Q: What does HSE06 give for the (11-20) surface of RbMoTeO6 (space group P312) (10.7 Å film)?
A: The theoretical minimum vertical band gap is 3.811 eV.

Task: estimate the v2-sregTM result for a sheet of SbGaSe$_{2}$Te (space group Pm, No. 6) (layer count 1).
Answer: theoretical minimum vertical band gap 1.070 eV

Task: estimate the PBEsol result for the (001) surface of magnesium cadmium oxide MgCd$_{4}$O$_{5}$ (space group I4/m, No. 87) (6.9 Å thick film).
Answer: theoretical minimum vertical band gap 0.607 eV

Task: estimate the HSE06 result for the (11-20) surface of cesium potassium mercury antimonide Cs$_{2}$K$_{2}$HgSb$_{2}$ (space group R-3m, No. 166) (12.2 Å thick film).
Answer: theoretical minimum vertical band gap 1.134 eV